First-principles data

Compound; Case; Theory; Remark; d_min(Si_ads-W_surf) [Å]
SiH2(NEt2)2 adsorbed on W(110), with half a layer of O in threefold hollows (2×1); undissociated, 0.59 molecules/nm²; rev-vdW-DF2; at best metastable, as a reacted form is lower in r2SCAN+rVV10; 2.58